| formula | system | theory | remark | result |
|---|---|---|---|---|
| gaseous WCp(CO)(NO) | name: carbonyl(cyclopentadienyl)(nitrosyl)tungsten | r2SCAN-D4//ωB97X-D3(BJ) | not checked against measurements | negative-ion vertical detachment energy 1.91 eV |
| ZrO2 with the monoclinic P21/c structure, Er acceptors on 6.25% of the cation sublattice, O-site vacancies (1.56%) providing charge compensation | unstressed, disorder represented by a single Zr30Er2O63 quasirandom cell | DFT-LDA | - | direction-averaged clamped-strain static permittivity 19.0; lowest eigenvalue of the clamped static dielectric tensor 16.0; intermediate principal component of the static permittivity tensor (clamped) 19.6; highest principal component of the static clamped-strain permittivity 21.4 |